GGA-PBEsol run on BaRhCu2 (R3m), (11-20) surface, 8.6 Å film finished: surface energy σ = 1.07 J/m^2
r²SCAN+SOC run on C15 V2Ta (Fd-3m, #227) finished: DOS within ~0.4 eV of E_F = 1.259 states/eV per atom
GGA-PBEsol run on YLaSbTe (R3m, #160), neutral vacant yttrium site, 28-atom cell, from the pure elements finished: formation enthalpy = 2.60 eV
HSE run on Al2B5N7 (Cm), neutral Al vacancy, 70-atom cell (remark: doubtful) finished: calculated widest gap in the density of states around E_F = 1.565 eV
r²SCAN+rVV10 run on CoNaF3 (110) (Cmcm, #63), 8.5 Å film finished: valence band maximum below the vacuum level = 5.28 eV
DFT-LDA run on Sc2SbAsS6 (Pm, #6) (remark: doubtful: it includes the strain energy of another functional's geometry) finished: mixing enthalpy with respect to P21/m ScSbS3 and P21/m ScAsS3 = 6.226 meV/atom
r²SCAN run on HfBa2Te4 (P21/m, #11), neutral vacant hafnium site, 28-atom cell finished: average outward movement of the atoms coordinating the defect site = -0.385 Å, maximum host-atom displacement Δr_max = 0.638 Å
HSE run on ReAcMgO6 (11-20) (P312, #149), 5.2 Å film finished: E_vac − E_CBM = 4.31 eV
DFT-LDA run on Cu8Se (100) (I4/mmm, #139), 7.8 Å film (remark: doubtful) finished: DOS within ~0.2 eV of E_F = 0.284 states/eV per atom
DFT-LDA run on AlGaPdLa (11-20) (R3m, #160), 4.2 Å film finished: vacuum work function = 3.98 eV
vdW-DF3-opt2 run on Co4MgGe6 (001) (I-42m, #121), 12.9 Å film (remark: doubtful: it includes the strain energy of another functional's geometry) finished: surface energy σ = 1.56 J/m^2
PBEsol+DMFT run on O3-MoLiO2, neutral vacant lithium site, 28-atom cell finished: maximum dynamically screened moment of a d shell in the paramagnetic state = 0.214 μB, maximum equal-time d-shell moment = 1.623 μB
HISS run on ordered LaNiGe0.5Si0.5 (11-20) (P-6m2, #187), 4.1 Å film (remark: doubtful: it includes the strain energy of another functional's geometry) finished: surface energy σ = 1.35 J/m^2
LAK run on SnAlMg4 (P4/mmm, #123), mercury substituting for aluminum, 1 in 4 finished: substitution energy = -0.23 eV
rVV10 run on ordered ReS0.5SeTe0.5 (P-1, #2) finished: bulk modulus B_0 = 51 GPa
PET-MAD-S 1.6 (machine-learned potential) run on In4Zr3 (P4/mbm, #127) finished: elastic constant C44 = 41.79 GPa, maximum zone-centre phonon frequency ω_max of the modelled cell = 218.4 cm-1, Hill-averaged Poisson ratio = 0.266, longitudinal sound speed in the polycrystalline material = 4.406 km/s, transverse wave speed c_T in a polycrystalline solid = 2.486 km/s, θ_D from elastic constants = 287.2 K
r²SCAN+rVV10 run on Ba2BiTaO6 (C2/m), Ru substituting for Ta, 1 in 4 finished: net spin magnetic moment per cell = 3 μB, largest local spin magnetic moment μ_spin = 1.822 μB
GGA-PBEsol run on tetragonal yttrium dicarbide (I4/mmm, #139) finished: calculated energy gap = 0.00 eV; vs experiment: band gap = 0 eV (CaC2 type (C11a), body-centred tetragonal, a metal, no gap)
MACE-MPA-0 (machine-learned potential) run on NpY3H8 (Pm-3m, #221) (remark: not the ground state) finished: ΔE_f = -0.62 eV/atom
GGA-PBEsol run on Nb3V8Ru (R3m), Ta substituting for Nb (next to 3 Nb, 1 Ru and 12 V), 16.7% Ta finished: DOS within ~0.4 eV of E_F = 0.893 states/eV per atom
r²SCAN run on GaZn3Ca (I4mm, #107), lithium substituting for gallium, 1 in 5 finished: a = 4.177 Å, unit-cell parameter c = 10.73 Å, average bond length at the dopant site (5 nearest neighbors) = 2.545 Å, volumetric strain based on volume per atom = 0.400 %
HSE run on beta-strontium carbodiimide (10-10), 4.6 Å film finished: surface energy σ = 0.95 J/m^2
r²SCAN run on LaYbS3 (Cmcm), Sr substituting for La, 1 in 6 (remark: doubtful) finished: DOS within ~0.4 eV of E_F = 2.460 states/eV per atom
DFT-LDA run on TiNbZn2 (P4/mmm), neutral N interstitial, 32-atom cell, from the pure elements (remark: doubtful: it includes the strain energy of another functional's geometry) finished: formation enthalpy = -3.04 eV
BEEF-vdW run on Mo3VHf2Si3 (Amm2, #38) finished: ΔE_f = -0.52 eV/atom
PBEsol+DMFT run on MnIr3 (I4/mmm), neutral Ir-on-Mn antisite, 32-atom cell finished: maximum dynamically screened moment of a d shell in the paramagnetic state = 2.604 μB, maximum equal-time d-shell moment = 3.085 μB
GGA-PBEsol run on InHgPSe (11-20) (R3m, #160), 8.4 Å film finished: surface energy σ = 0.41 J/m^2
GGA-PBEsol run on Ni5Ru4V4 (100) (I4/m, #87), 9.2 Å film finished: surface energy σ = 3.12 J/m^2
HSE run on TiSb2P2 (Amm2) finished: bulk modulus B_0 = 81 GPa
PET-MAD-S 1.6 (machine-learned potential) run on barium silicofluoride (110) (Fm-3m, #225), 6.0 Å film finished: surface energy σ = 0.48 J/m^2
GGA-PBEsol run on PdIr2Ti3 (P4/mmm, #123) finished: DOS within ~0.4 eV of E_F = 1.051 states/eV per atom
GGA-PBEsol run on σ-Ni2P2O7 (P21/c), (010) surface, 9.8 Å film (remark: not the ground state) finished: surface energy σ = 0.63 J/m^2